Computed values

| crystal | symmetry | method | remark | ΔEf [eV atom⁻¹] |
|---|---|---|---|---|
| rhombohedral Sn₄P₇N | R3, No. 146 | optB88-vdW | doubtful: it includes the strain energy of another functional's geometry | 0.07 |
| monoclinic Sc₂CuAgSe₄ | Cm, No. 8 | r2SCAN meta-GGA | - | -1.26 |
| tetragonal NiIn₂ | P4/mmm, No. 123 | WC | doubtful: it includes the strain energy of another functional's geometry | -0.12 |
| cubic ZrCo₃B | Pm-3m, No. 221 | HSE06 hybrid DFT | - | -0.08 |